r2SCAN predicts that an O atom (bonded to 1 In, 1 Ga and 1 Zn; 2.68 Å from the defect) at an O vacancy with one H 2.4 Å away (charge -1; as H on metal; the missing O was bonded to 3 In and 1 Ga; the metals nearest to the vacant site are Ga at 1.4 Å, In at 1.9 Å, In at 2.1 Å, In at 2.5 Å and Ga at 3.4 Å) in InGaZnO4 with an amorphous structure (remark: such values missed their lab check; a learned potential made the glass; it may ionize in a larger cell; metals trap two of the electrons, and in HSE06 such forms are almost never as stable as charge +1; the sign means little, as η is near 1) has a ¹⁷O quadrupole coupling constant (C_Q) of 5.25 MHz and a η (EFG) of 0.91.
HSE06 on r²SCAN geometries gives an O atom (of a hydroxyl; neighbours Zn at 1.96 Å (which has 5 O), Zn at 2.02 Å (4 O), Zn at 2.03 Å (4 O); H at 0.968 Å; 0.97 Å from the defect) at interstitial H (charge +1; as a hydroxyl; nearest metals Zn at 2.5 Å, Zn at 2.6 Å, Zn at 2.6 Å, Zn at 2.7 Å and Zn at 2.9 Å) in a-InZnO (In:Zn = 1:2) (remark: such values missed their lab check; a learned potential made the glass) a ¹⁷O quadrupole coupling constant (C_Q) of -7.22 MHz and a η (EFG) of 0.21.
HSE06 on r²SCAN geometries gives an O atom (bonded to 2 Ga and 1 Zn at 1.81 to 1.97 Å) in a-GaZnO (Ga:Zn = 1:1) (quenched sample no. 4, free of defects) (remark: such values missed their lab check; a learned potential made the glass) a ¹⁷O quadrupole coupling constant (C_Q) of 5.20 MHz.
r2SCAN gives an O atom (bonded to 2 In and 2 Zn; 3.32 Å from the defect) at an O vacancy (charge +2; the missing O was bonded to 1 In and 2 Zn; nearest metals In at 2.1 Å, Zn at 2.3 Å, Zn at 2.4 Å, Zn at 3.1 Å and Zn at 3.1 Å) in amorphous In-Zn oxide (In:Zn = 1:5) (remark: such values missed their lab check; a learned potential made the glass) a ¹⁷O quadrupole coupling constant (C_Q) of -2.17 MHz and a η (EFG) of 0.79.